When AlTaW$_2$ in Fm-3m, no. 225 is calculated with HSE06 hybrid DFT, the density of states within about 0.2 eV of the Fermi level is 0.698 states/eV per atom and the mean Fermi velocity is 5.467 10⁵ m/s.
When Al$_3$InP$_4$ in I4/mmm, no. 139 is calculated with GGA-PBEsol, the density of states within about 0.2 eV of the Fermi level is 0.428 states/eV per atom.
When CrB-type manganese monoboride ((001) biaxial strain, ε$_∥$ = +3%, ε$_⊥$ = 0) is calculated with GGA-PBEsol, the density of states within about 0.2 eV of the Fermi level is 0.529 states/eV per atom, the mean Fermi velocity is 2.899 10⁵ m/s, the spin polarisation near the Fermi level is 10.88 %, the largest spin moment on one atom is 1.759 μB, the energy relative to the unstrained cell is 27.52 meV/atom and the mean in-plane stress, positive in tension is 17.18 GPa.
We ran r2SCAN meta-GGA on V3NbMn4 in Pmmm and found that its density of states within about 0.2 eV of the Fermi level is 0.294 states/eV per atom.
We ran r²SCAN+SOC on Nb$_7$Ta$_2$ in C2/m, no. 12 (at a pressure of 2 GPa) and found that its density of states within about 0.2 eV of the Fermi level is 1.372 states/eV per atom.
When Ir3Ag4Cu in P2/m is calculated with GGA-PBEsol, the density of states within about 0.2 eV of the Fermi level is 1.038 states/eV per atom.
When Ge$_2$Ni$_3$Si$_2$Zr in Pm, no. 6 is calculated with GGA-PBEsol, the density of states within about 0.2 eV of the Fermi level is 0.424 states/eV per atom.
We ran HSE06 hybrid DFT on Al$_3$NiPt$_2$ in P4/mmm, no. 123 and found that its density of states within about 0.2 eV of the Fermi level is 0.255 states/eV per atom.